Computed values

stibnite antimony trisulfide, (101) surface, outermost layer S, subsurface S, from the bulk band edges
functional: hybrid DFT (HSE06)
valence band maximum below the vacuum level: 6.3 eV

Mg2Co3O8 (magnesium cobalt oxide) [P-1], (010) surface, outermost layer O, subsurface O and Mg, from the bulk band edges
functional: r²SCAN+U
valence band maximum below the vacuum level: 7.1 eV

Ba2BiO4 (barium bismuth oxide) [P1], (001) surface, outermost layer O, subsurface O, 2 Ba and O, from the bulk band edges
functional: hybrid DFT (HSE06)
valence band maximum below the vacuum level: 2.8 eV

Mg2NiO3 [C2/m], (131) surface, ending in Mg2NiO3 over Mg2NiO3, from the bulk band edges
functional: r²SCAN+U
valence band maximum below the vacuum level: 5.1 eV

CaSn2O4 (calcium tin oxide) [Imma], (011) surface, outermost layer half a layer of Ca, subsurface Sn, from the bulk band edges
functional: hybrid DFT (HSE06)
valence band maximum below the vacuum level: 3.6 eV

KSb2Se4 [P-1], (10-1) surface, ending in K over Se, from the bulk band edges
functional: hybrid DFT (HSE06)
valence band maximum below the vacuum level: 4.4 eV

KNOF2 [Pnma], (001) surface, outermost layer O, subsurface K, from the bulk band edges
functional: hybrid DFT (HSE06)
valence band maximum below the vacuum level: 7.6 eV

LaBiOSe2 [P4/nmm], (001) surface, outermost layer Se, subsurface Bi, from the bulk band edges
functional: r²SCAN+rVV10
valence band maximum below the vacuum level: 5.6 eV